| Formula | Space group | Case | observed | Method | Result |
|---|---|---|---|---|---|
| YSbI | C2/m | - | - | r2SCAN+rVV10 | calculated density 5.12 g/cm3; decomposition energy (negative if stable) 191 meV/atom; E_coh 4.02 eV per atom; N(EF) 0.18 per eV per atom |
| SrOsO5 | P4/nmm | - | - | r2SCAN+rVV10 | calculated density 5.68 g/cm3; E_coh 5.25 eV per atom |
| LiCuSnF6 | P312 | - | - | DFT (r2SCAN) | calculated density 4.73 g/cm3; decomposition energy (negative if stable) 85 meV/atom; E_coh 4.02 eV per atom; N(EF) 0.10 per eV per atom |
| Ba2PtAg | Fm-3m | - | - | DFT (r2SCAN) | calculated density 7.96 g/cm3; E_coh 3.68 eV per atom; N(EF) 0.49 per eV per atom |
| Na2SnCl6 | P-31m | - | - | r2SCAN+rVV10 | calculated density 2.84 g/cm3; decomposition energy (negative if stable) 52 meV/atom; E_coh 3.12 eV per atom |
| Ba3HfTi2O9 | P-3m1 | - | - | r2SCAN+rVV10 | calculated density 6.96 g/cm3; decomposition energy (negative if stable) 5 meV/atom; E_coh 6.82 eV per atom |
| cubic perovskite CsHgCl3 | - | - | - | r2SCAN+rVV10 | calculated density 4.96 g/cm3; decomposition energy (negative if stable) 7 meV/atom; E_coh 2.59 eV per atom; N(EF) 0.04 per eV per atom |
| rutile-type SiO2 | - | - | density 4.291 g/cm³ (stishovite, 296 K, X-ray diffraction), cohesive energy 1809.7 kJ/mol (stishovite, 298 K, enthalpy of atomisation from thermochemical data) | DFT (r2SCAN) | calculated density 4.27 g/cm3; decomposition energy (negative if stable) 143 meV/atom; E_coh 6.33 eV per atom |
| NiCuZn | P2/m | - | - | DFT (r2SCAN) | calculated density 8.99 g/cm3; decomposition energy (negative if stable) 17 meV/atom; E_coh 3.49 eV per atom; N(EF) 0.30 per eV per atom |
| NaHf4SiSb2 | I4/mcm | - | - | DFT (r2SCAN) | calculated density 10.27 g/cm3; decomposition energy (negative if stable) 92 meV/atom; E_coh 5.11 eV per atom; N(EF) 0.60 per eV per atom |
| HfZrBr4Cl4 | P2/c | - | - | r2SCAN+rVV10 | calculated density 4.08 g/cm3; decomposition energy (negative if stable) 15 meV/atom; E_coh 4.25 eV per atom |
| Rh9Te2 | P-3 | spin-paired calculation | - | DFT (r2SCAN) | calculated density 9.45 g/cm3; E_coh 4.82 eV per atom; N(EF) 1.096 per eV per atom |
| AcPdPbBi | P4/nmm | - | - | DFT-PBE | calculated density 10.48 g/cm3; decomposition energy (negative if stable) 96 meV/atom; E_coh 3.81 eV per atom; N(EF) 0.48 per eV per atom |
| KTl2InCl4 | Fmm2 | - | - | r2SCAN+rVV10 | calculated density 5.38 g/cm3; E_coh 3.10 eV per atom |
| LaRhGa | Pnma | - | - | DFT (r2SCAN) | calculated density 8.33 g/cm3; decomposition energy (negative if stable) 6 meV/atom; E_coh 4.94 eV per atom; N(EF) 0.61 per eV per atom |
| CaCuSb | P63/mmc | - | - | r2SCAN+rVV10 | calculated density 5.43 g/cm3; decomposition energy (negative if stable) -58 meV/atom; E_coh 3.83 eV per atom; N(EF) 0.03 per eV per atom |
| AcAlF6 | R-3 | - | - | r2SCAN+rVV10 | calculated density 6.43 g/cm3; decomposition energy (negative if stable) -9 meV/atom; E_coh 5.89 eV per atom |
| LaAl4 | Imma | - | LaAl4 (tetragonal, I4/mmm): density 4.08 g/cm³ (X-ray density) | DFT (r2SCAN) | calculated density 3.93 g/cm3; decomposition energy (negative if stable) 43 meV/atom; E_coh 4.00 eV per atom; N(EF) 0.30 per eV per atom |
| Ho2O2Se | P-3m1 | - | - | DFT (r2SCAN) | calculated density 8.64 g/cm3; decomposition energy (negative if stable) -89 meV/atom |
| Föppl-structure Li2O2 | - | - | density 2.31 g/cm³ (hexagonal, 298 K) | DFT (r2SCAN) | calculated density 2.39 g/cm3; decomposition energy (negative if stable) -34 meV/atom; E_coh 3.74 eV per atom |
| Nb2TcRhAs2 | Pmc21 | - | - | DFT (r2SCAN) | calculated density 9.58 g/cm3; decomposition energy (negative if stable) 51 meV/atom; E_coh 5.61 eV per atom; N(EF) 0.29 per eV per atom |
| LiSO3Cl | C2/m | - | - | r2SCAN+rVV10 | calculated density 2.12 g/cm3; decomposition energy (negative if stable) -16 meV/atom; E_coh 4.02 eV per atom |
| BeInF3 | Pca21 | - | - | r2SCAN+rVV10 | calculated density 4.10 g/cm3; E_coh 4.67 eV per atom |
| LaIr | Fm-3m | - | - | DFT-PBE | calculated density 10.59 g/cm3; decomposition energy (negative if stable) 236 meV/atom; E_coh 6.23 eV per atom; N(EF) 0.12 per eV per atom |
| CaCeBi2O6 | Pm | - | - | DFT (r2SCAN) | calculated density 6.50 g/cm3; E_coh 5.13 eV per atom |
| BeCN2 | Pbcm | - | - | r2SCAN+rVV10 | calculated density 2.30 g/cm3; decomposition energy (negative if stable) 20 meV/atom; E_coh 5.92 eV per atom |
| K2NiF4-type Rb2NiF4 | - | - | - | DFT (r2SCAN) | calculated density 4.44 g/cm3; decomposition energy (negative if stable) -13 meV/atom; E_coh 4.09 eV per atom |
| Pt2CuZn | I4/mmm | - | - | DFT (r2SCAN) | calculated density 15.63 g/cm3; decomposition energy (negative if stable) -12 meV/atom; E_coh 4.60 eV per atom; N(EF) 0.33 per eV per atom |
| PbZrF6 | C2/m | - | PbZrF6 (Cmme): density 5.9 g/cm³ | DFT (r2SCAN) | calculated density 6.18 g/cm3; E_coh 5.25 eV per atom |
| ThIr3Si2 | P6/mmm | - | - | r2SCAN+rVV10 | calculated density 14.51 g/cm3; decomposition energy (negative if stable) 52 meV/atom; E_coh 7.45 eV per atom; N(EF) 0.31 per eV per atom |
| Na2SnTeO6 | R3 | - | - | r2SCAN+rVV10 | calculated density 5.04 g/cm3; E_coh 4.27 eV per atom |